Crystal & Space group & Theory & Remark & Mixing enthalpy with respect to R$\bar{3}$m InAlP$_{2}$ and R$\bar{3}$m InGaP$_{2}$ [meV/atom] \\
\hline
In$_{3}$AlGa$_{2}$P$_{6}$ & C2/m & HSE & doubtful: the cell and its end members may not have kept one structure & 1.607 \\